Computed values

With r2SCAN+rVV10, we obtain for the etch step *SnF + HF(g) → *SnF-F + H (on 1 O) (HF splitting its H-F bond; once the site has reacted with 1 HF) on bare (110)-oriented rutile SnO$_{2}$ surface (1.29 nm² surface cell) (remark: sensitive to the slab's thickness; charges from the smooth valence density) a total Bader charge Q of the gas-derived atoms in the TS structure of -0.07 e and a total Bader charge Q of the gas-derived atoms in the adsorbed-product structure of -0.04 e.

Calculations on the etch step SF4(g) → F (on 3 La) + SF3 (on 2 La and 1 O), with the surface's La-O formed (SF4 breaking its S-F bond) on unpassivated hexagonal La$_{2}$O$_{3}$(0001) (1.20 nm² surface cell) with r2SCAN+rVV10 (remark: charges from the smooth valence density) yield a total Bader charge Q of the gas-derived atoms in the adsorbed-product structure of -0.34 e.

With r2SCAN+rVV10, we obtain for the reaction N2H4 → NHNH2* + H* (dissociative adsorption) on bare HfO$_{2}$($\bar{1}$11) in the monoclinic phase (1.31 nm² supercell) (remark: charges from the smooth valence density) a Bader net charge of the atoms supplied by the gas, at the transition state of 0.06 e and a Bader net charge of the atoms supplied by the gas, with the products adsorbed of 0.06 e.

With r2SCAN+rVV10, we obtain for the etch step *YF + HF(g) → *YF-F + H (on 1 O) (HF splitting its H-F bond; once the site has reacted with 1 HF) on bare bixbyite Y$_{2}$O$_{3}$(111) slab (1.94 nm² surface cell) (remark: charges from the smooth valence density) a total Bader charge Q of the gas-derived atoms in the adsorbed-product structure of -0.14 e.

With r2SCAN+rVV10, we obtain for the etch step *AsH + HBr(g) → Br (on 1 In) + *AsH-H (HBr splitting its H-Br bond; once the site has reacted with 1 HBr) on bare (110)-oriented In$_{0.5}$Ga$_{0.5}$As substrate (1.46 nm² surface cell) (remark: the alloy is an ordered stand-in; charges from the smooth valence density) a total Bader charge Q of the gas-derived atoms in the TS structure of -0.34 e and a total Bader charge Q of the gas-derived atoms in the adsorbed-product structure of -0.75 e.

With r2SCAN+rVV10, we obtain for the reaction AlMe3 → AlMe2* + Me* (dissociative adsorption) on bare Cu2O(111) (1.24 nm² supercell) (remark: the reference surface relaxed to a lower form; the saddle covers only part of the step; charges from the smooth valence density) a Bader net charge of the atoms supplied by the gas, at the transition state of 0.49 e.